Calculated properties

interstitial O near the interface of amorphous HfO2 on amorphous InGaZnO4 (5.5 Å into the amorphous HfO2 from interface 2, bonded to 2 Hf + 1 O at charge +2, bonded to 3 Hf at charge -2) was studied in hybrid DFT (HSE06) (remark: one site in one model; the defect moves or rebonds away from this site; not converged with the cell's size; this method missed its lab check), where its ε(0/-2) − E_VBM, a-InGaZnO4 equals 2.11 eV, its (0/-2) charge transition level below the CBM of amorphous InGaZnO4 equals 0.51 eV, its ε(0/-2) − E_VBM, a-HfO2 equals 1.73 eV and its (0/-2) charge transition level below the CBM of amorphous HfO2 equals 3.83 eV.
model 2 of the a-SiO2/a-InGaZnO4 interface with a nearby oxygen vacancy (distance from interface 2 into the amorphous SiO2: 5.7 Å) was studied in hybrid DFT (HSE06) (remark: one site in one model; one charge is only metastable; includes a wider rearrangement of the stack; this method missed its lab check), where its ε(+2/+1) − E_VBM, a-InGaZnO4 equals 4.43 eV and its ε(+2/0) − E_VBM, a-InGaZnO4 equals 3.39 eV.